1. tetragonal Lu₅ScIn₂O (space group I4mm): MACE-MPA-0 (machine-learned potential) G_Hill 35.99 GPa, Young's modulus (Voigt–Reuss–Hill average) 90.17 GPa, maximum zone-centre vibrational frequency of the computational cell 281.0 cm^-1, Sc₆In₂O–Lu₆In₂O mixing energy (Fm3̄m endmembers as reference) 10.39 meV per atom, ν_VRH 0.253, longitudinal sound speed in the polycrystalline material 3.420 km s⁻¹
2. monoclinic Fe₃Pt₅Co₂ (space group P2/m): MACE-MPA-0 (machine-learned potential) G_Hill 96.17 GPa, Young's modulus (Voigt–Reuss–Hill average) 251.2 GPa, maximum zone-centre vibrational frequency of the computational cell 204.9 cm^-1, ν_VRH 0.306, longitudinal sound speed in the polycrystalline material 4.778 km s⁻¹, speed of sound (shear waves, polycrystal) 2.526 km s⁻¹
3. monoclinic ordered Hf₂NiAs₀.₇₅P₀.₂₅ (space group Cm): MACE-MPA-0 (machine-learned potential) G_Hill 69.36 GPa, Young's modulus (Voigt–Reuss–Hill average) 179.7 GPa, maximum zone-centre vibrational frequency of the computational cell 297.3 cm^-1, Hf₂NiP–Hf₂NiAs mixing energy (P21/m endmembers as reference) 1.793 meV per atom, ν_VRH 0.295, longitudinal sound speed in the polycrystalline material 4.500 km s⁻¹
4. tetragonal RhPdZnGa (space group P4mm): SevenNet-l3i5 (machine-learned potential) G_Hill 18.33 GPa, Young's modulus (Voigt–Reuss–Hill average) 52.91 GPa, C11 172.6 GPa, C12 166.0 GPa, C13 150.4 GPa, C33 153.2 GPa
5. monoclinic ZrPt₂S₆ (space group C2/m): SevenNet-l3i5+D3(BJ) (machine-learned potential) G_Hill 22.24 GPa, Young's modulus (Voigt–Reuss–Hill average) 58.74 GPa, ν_VRH 0.321
6. trigonal Mg₆PtAg₂ (space group P3̄m1): SevenNet-l3i5 (machine-learned potential) G_Hill 8.87 GPa, Young's modulus (Voigt–Reuss–Hill average) 25.27 GPa, C11 83.87 GPa, C12 55.98 GPa, C13 33.64 GPa, C33 92.17 GPa
7. trigonal Sn₄PtS₈Se₂ (space group P3m1): PET-MAD-S 1.6+D3(BJ) (machine-learned potential) G_Hill 24.17 GPa, Young's modulus (Voigt–Reuss–Hill average) 60.94 GPa, C11 132.4 GPa, C12 45.13 GPa, C13 16.81 GPa, C33 38.74 GPa
8. cubic Ta₆SnPb (space group F4₁32): SevenNet-0 (machine-learned potential) G_Hill 42.41 GPa, Young's modulus (Voigt–Reuss–Hill average) 118.2 GPa, C11 246.8 GPa, C12 153.3 GPa, C44 39.72 GPa, maximum zone-centre vibrational frequency of the computational cell 149.2 cm^-1
9. orthorhombic Li₄OBrCl (space group Cmcm): MACE-MPA-0 (machine-learned potential) G_Hill 14.99 GPa, Young's modulus (Voigt–Reuss–Hill average) 40.01 GPa, maximum zone-centre vibrational frequency of the computational cell 577.4 cm^-1, Li₄OBr₂–Li₄OCl₂ mixing energy (I4/mmm endmembers as reference) 3.170 meV per atom, ν_VRH 0.334, longitudinal sound speed in the polycrystalline material 4.841 km s⁻¹
10. monoclinic ordered Hg₀.₅Zn₀.₂₅Cd₀.₂₅S (space group Cm): PET-OMat-S (machine-learned potential) G_Hill 19.60 GPa, Young's modulus (Voigt–Reuss–Hill average) 52.43 GPa, ν_VRH 0.338, longitudinal sound speed in the polycrystalline material 3.684 km s⁻¹, speed of sound (shear waves, polycrystal) 1.824 km s⁻¹, elastic Debye temperature θD 208.7 K
11. triclinic HgAlGaTe₂Se₂ (space group P1): DFT (r2SCAN) G_Hill 18.73 GPa, Young's modulus (Voigt–Reuss–Hill average) 47.35 GPa, HgGa₂Te₂Se₂–HgAl₂Te₂Se₂ mixing energy (P1 endmembers as reference) 2.535 meV per atom, ν_VRH 0.264, longitudinal sound speed in the polycrystalline material 3.202 km s⁻¹, speed of sound (shear waves, polycrystal) 1.814 km s⁻¹
12. tetragonal Pt₂Ni₃Pd₃Ge₄Si₄ (space group I4mm): PET-OMat-S (machine-learned potential) G_Hill 41.19 GPa, Young's modulus (Voigt–Reuss–Hill average) 112.6 GPa, maximum zone-centre vibrational frequency of the computational cell 382.7 cm^-1, PtNi₃Ge₂Si₂–PtPd₃Ge₂Si₂ mixing energy (Pmm2 endmembers as reference) 18.14 meV per atom, ν_VRH 0.367, longitudinal sound speed in the polycrystalline material 4.586 km s⁻¹
13. orthorhombic Pd₁₄BiPbAs₄ (space group Cmmm): MACE-MPA-0 (machine-learned potential) G_Hill 31.94 GPa, Young's modulus (Voigt–Reuss–Hill average) 87.77 GPa, maximum zone-centre vibrational frequency of the computational cell 198.7 cm^-1, Pd₇BiAs₂–Pd₇PbAs₂ mixing energy (I4/mmm endmembers as reference) 0.463 meV per atom, ν_VRH 0.374, longitudinal sound speed in the polycrystalline material 3.885 km s⁻¹
14. monoclinic In₃P₂As (space group C2): PET-OMAD-S (machine-learned potential) G_Hill 29.44 GPa, Young's modulus (Voigt–Reuss–Hill average) 76.11 GPa, ν_VRH 0.293, Vickers hardness (empirical model) 4.445 GPa, longitudinal sound speed in the polycrystalline material 4.454 km s⁻¹, speed of sound (shear waves, polycrystal) 2.411 km s⁻¹
15. monoclinic FeCu₃Sb₄Te₄ (space group Pm): PET-OMat-S (machine-learned potential) (remark: not the ground state) G_Hill 13.68 GPa, Young's modulus (Voigt–Reuss–Hill average) 37.16 GPa, maximum zone-centre vibrational frequency of the computational cell 203.2 cm^-1, CuSbTe–FeSbTe mixing energy (Pnma endmembers as reference) 6.445 meV per atom, ν_VRH 0.359, longitudinal sound speed in the polycrystalline material 3.249 km s⁻¹
16. cubic LiNbRhIn (space group F4̄3m): SevenNet-l3i5 (machine-learned potential) G_Hill 7.47 GPa, Young's modulus (Voigt–Reuss–Hill average) 22.07 GPa, C11 185.7 GPa, C12 151.4 GPa, C44 3.96 GPa, ν_VRH 0.477
17. cubic Sr₆TiO₈ (space group Fm3̄m): SevenNet-l3i5+D3(BJ) (machine-learned potential) G_Hill 57.35 GPa, Young's modulus (Voigt–Reuss–Hill average) 142.7 GPa, C11 179.2 GPa, C12 50.10 GPa, C44 53.01 GPa, ν_VRH 0.244
18. tetragonal PdAuIn₄ (space group P4/mmm): PET-OMat-S (machine-learned potential) G_Hill 25.04 GPa, Young's modulus (Voigt–Reuss–Hill average) 65.41 GPa, C11 88.54 GPa, C12 36.95 GPa, C13 42.48 GPa, C33 84.62 GPa
19. triclinic CoNiPt₂ (space group P1̄): SevenNet-l3i5 (machine-learned potential) G_Hill 70.45 GPa, Young's modulus (Voigt–Reuss–Hill average) 192.0 GPa, maximum zone-centre vibrational frequency of the computational cell 263.8 cm^-1, ν_VRH 0.363, longitudinal sound speed in the polycrystalline material 4.561 km s⁻¹, speed of sound (shear waves, polycrystal) 2.118 km s⁻¹
20. orthorhombic NbRhPt₃ (space group Cmcm): PET-OMat-S (machine-learned potential) G_Hill 99.01 GPa, Young's modulus (Voigt–Reuss–Hill average) 261.5 GPa, ν_VRH 0.320, longitudinal sound speed in the polycrystalline material 4.748 km s⁻¹, speed of sound (shear waves, polycrystal) 2.441 km s⁻¹, elastic Debye temperature θD 325.6 K
21. monoclinic HgP₂ (space group Cm): PET-OMat-S (machine-learned potential) G_Hill 12.50 GPa, Young's modulus (Voigt–Reuss–Hill average) 30.75 GPa, ν_VRH 0.230
22. hexagonal lead telluride (space group P6₃/mmc): DFT (r2SCAN) G_Hill 21.63 GPa, Young's modulus (Voigt–Reuss–Hill average) 55.22 GPa, C11 56.91 GPa, C12 27.91 GPa, C13 32.72 GPa, C33 75.38 GPa; vs observed: PbTe (Fm-3m): shear modulus 22.6 GPa, Young's modulus 58 GPa
23. Au4Ag5 (space group I4/mmm): PET-OMat-S (machine-learned potential) G_Hill 22.60 GPa, Young's modulus (Voigt–Reuss–Hill average) 63.36 GPa, C11 145.8 GPa, C12 80.11 GPa, C13 98.40 GPa, C33 124.3 GPa
24. Ca2ZrO4 (space group Pbam): rigid-ion Morse (force field) G_Hill 65.20 GPa, Young's modulus (Voigt–Reuss–Hill average) 168.3 GPa, ν_VRH 0.290, longitudinal sound speed in the polycrystalline material 7.313 km s⁻¹, speed of sound (shear waves, polycrystal) 3.974 km s⁻¹, elastic Debye temperature θD 554.0 K